First-principles data

the gas-phase dissociative ionization e⁻ + SH(NMe2) → SH + NMe2⁺ + 2 e⁻
functional: PBE0-D3(BJ)//ωB97X-D3(BJ)
remark: not checked against measurements; a ground state's spin is unsure; the ion is taken intact, though it has a lower isomer
E_th (thermochemical, 0 K): 11.12 eV

C2/m β-Ga2O3 with 4.17% B-for-Ga substitution (1.6×10²¹ dopants per cm³), periodically repeated neutral dopants, site with 4 O neighbors and point symmetry m, r2SCAN lattice constants of the pristine host, no SOC
functional: r2SCAN
remark: not checked against measurements; another form is close in energy, and other methods may prefer it
E_V(doped) − E_V(undoped) with the host cores aligned: 0.030 eV
spectral weight P_Km(k) of the valence band edge state: 73 %
boron character of the valence band edge: 0.0 %
conduction-band shift ΔE_c relative to the undoped crystal, aligned at the host cores: 0.035 eV
fraction of spectral weight preserved at the conduction band edge: 97 %
B contribution to the conduction band minimum: 0.7 %